[PBEsol+DMFT] Ti2InGe (P4/mmm, tetragonal): maximum long-time d-shell magnetic moment in the paramagnetic phase = 0.156 μ_B, largest unscreened (instantaneous) d-shell local moment = 1.632 μ_B, mass enhancement m*/m = 1.223
[PBEsol+DMFT] Sc6Co3AsP2 (C2), at 10 GPa: maximum long-time d-shell magnetic moment in the paramagnetic phase = 0.188 μ_B, largest unscreened (instantaneous) d-shell local moment = 1.408 μ_B, mass enhancement m*/m = 1.236
[PBEsol+DMFT] Sr3TiFe2O9 (P4/mmm, tetragonal), uniaxially strained by -1.6% along [110]: maximum long-time d-shell magnetic moment in the paramagnetic phase = 3.732 μ_B, largest unscreened (instantaneous) d-shell local moment = 3.896 μ_B
[PBEsol+DMFT] Fe2AlB2 MAB phase, +5.4% shear, axes [100] and [001]: maximum long-time d-shell magnetic moment in the paramagnetic phase = 0.657 μ_B, largest unscreened (instantaneous) d-shell local moment = 1.765 μ_B, mass enhancement m*/m = 2.125